DFT results

Crystal, Method, Remark, Interlayer binding energy per unit area [meV Å⁻²], van der Waals gap [Å], Potential step due to the interface dipole [eV]
PtTe2 on ZrSeS, r2SCAN+rVV10, "unreliable, as it has next to no gap", 14.5, 3.48, -0.328
1L-phosphorene/1L-In2Se3-oct, r2SCAN+rVV10, "unreliable, as it has next to no gap", 15.9, 3.42, -0.317
1L-SnS2/1L-phosphorene, r2SCAN+rVV10, "unreliable, as it has next to no gap", 15.6, 3.40, 0.113
1L-BN/1L-HfSSe, r2SCAN+rVV10, -, 15.1, 3.44, -0.162